DFT results

crystal, case, functional, remark, max. Hirshfeld spin on any one F atom, Hirshfeld spin population on the N(iPr)2 ligand
gaseous WF5(NiPr2)⁺, "doublet, cation of: (diisopropylamido)pentafluorotungsten", ωB97X-D3(BJ), the ion is at best metastable, 0.02, 0.92